Computed values

Formula	Symmetry	System	Method	Remark	ΔE$_{f}$ [eV]
Sn2GeSi	R3m	neutral Sn-on-Ge antisite, 28-atom cell, from the pure elements	SevenNet-l3i5 (machine-learned potential)	-	0.3
GeSiCSn	R3m	neutral Si vacancy (VSi), 28-atom cell, from the pure elements	PET-OMat-S (machine-learned potential)	-	2.4
C15 HfFe$_{2}$	-	neutral Fe vacancy (VFe), 24-atom cell, Fe-rich	DFT (PBEsol)	doubtful: it includes the strain energy of another functional's geometry	3.3
CsAg$_{2}$I$_{3}$	Cmcm	neutral Cs self-interstitial (Cs$_{\mathrm{i}}$), 24-atom cell, from the pure elements	DFT (PBEsol)	-	-0.1
ordered Mg$_{2}$Si$_{0.5}$Ge$_{0.5}$	P4/mmm	neutral Ge antisite on the Si site (GeSi), 24-atom cell, from the pure elements	DFT-LDA	-	-0.5
ordered Mo$_{0.25}$W$_{0.75}$S$_{2}$	Imm2	neutral S vacancy (VS) (site 2 of 4), 24-atom cell, from the pure elements	PBE+D3(BJ)	-	3.5
ordered Ga$_{0.5}$Al$_{0.5}$N	P3m1	neutral N vacancy (VN) (next to 1 Al and 3 Ga), 36-atom cell, from the pure elements	MACE-MPA-0 (machine-learned potential)	-	3.7
BiSbTe$_{2}$	P3m1	neutral Te antisite on the Bi site (TeBi) (site 1 of 3), 36-atom cell, from the pure elements	PET-OMat-S+D3(BJ) (machine-learned potential)	-	0.9
filled skutterudite LaFe$_{4}$P$_{12}$	-	neutral P vacancy (VP), 34-atom cell, from the pure elements	r2SCAN meta-GGA	doubtful: it includes the strain energy of another functional's geometry	3.0
ordered InSe$_{0.5}$S$_{0.5}$	P$\bar{6}$m2	neutral Se self-interstitial (Se$_{\mathrm{i}}$), under +0.8% of biaxial strain in the (0001) plane, 32-atom cell, from the pure elements	MACE-MPA-0+D3(BJ) (machine-learned potential)	-	1.3
ordered Ge$_{0.25}$Si$_{0.75}$	P3m1	neutral H interstitial defect (H$_{\mathrm{i}}$), 48-atom cell, Si-rich	DFT (PBE)	doubtful: it includes the strain energy of another functional's geometry	1.7
defect chalcopyrite CdIn$_{2}$Se$_{4}$	-	neutral Cd self-interstitial (Cd$_{\mathrm{i}}$), 35-atom cell, from the pure elements	DFT (PBEsol)	-	1.3
Cu2GaAlSe4	I-4	neutral Ga-on-Al antisite, 32-atom cell, from the pure elements	PBE+D3(BJ)	doubtful: it includes the strain energy of another functional's geometry	0.5
ordered GaSb$_{0.25}$As$_{0.75}$	P$\bar{4}$3m	neutral Ga vacancy (VGa), 32-atom cell, from the pure elements	MACE-MPA-0 (machine-learned potential)	-	1.6
Mg$_{14}$AgSb	P$\bar{6}$m2	neutral Mg vacancy (VMg) (next to 10 Mg and 2 Sb), 32-atom cell, from the pure elements	r2SCAN meta-GGA	-	0.6
TaSbO$_{5}$	C2/m	neutral Ta vacancy (VTa), 28-atom cell, from the pure elements	r2SCAN meta-GGA	doubtful: it includes the strain energy of another functional's geometry	18.1
Ga$_{3}$PAs$_{2}$	Imm2	neutral As antisite on the Ga site (AsGa) (next to 2 As and 2 P), 30-atom cell, from the pure elements	r2SCAN+D3(BJ)-ATM	doubtful: it includes the strain energy of another functional's geometry	2.6
2H-SiC	-	neutral C vacancy (VC), 36-atom cell, C-rich	rSCAN	doubtful: it includes the strain energy of another functional's geometry	5.5
TaWMo$_{2}$S$_{8}$	Pmm2	neutral S antisite on the Mo site (SMo) (site 2 of 2), 24-atom cell, from the pure elements	PET-MAD-S 1.6 (machine-learned potential)	doubtful: it includes the strain energy of another functional's geometry	6.0
Nb5C2N3	P-6m2	neutral Nb vacancy (next to 6 C), 40-atom cell, from the pure elements	r2SCAN meta-GGA	doubtful: it includes the strain energy of another functional's geometry	4.3
YSc$_{2}$InN$_{4}$	R3m	neutral Y vacancy (VY), 32-atom cell, from the pure elements	PET-OMat-S+D3(BJ) (machine-learned potential)	-	8.4
tetragonal BiOBr	P4/nmm	neutral Bi vacancy (VBi), 24-atom cell, from the pure elements	PET-OMat-S+D3(BJ) (machine-learned potential)	-	6.8
Sc$_{2}$MgO$_{4}$	Fd$\bar{3}$m	neutral Sc vacancy (VSc), 28-atom cell, from the pure elements	AM05	doubtful: it includes the strain energy of another functional's geometry	13.5
ordered W$_{0.25}$Mo$_{0.75}$S$_{2}$	Pmm2	neutral S vacancy (VS) (site 3 of 4), 24-atom cell, from the pure elements	MACE-MPA-0+D3(BJ) (machine-learned potential)	-	3.2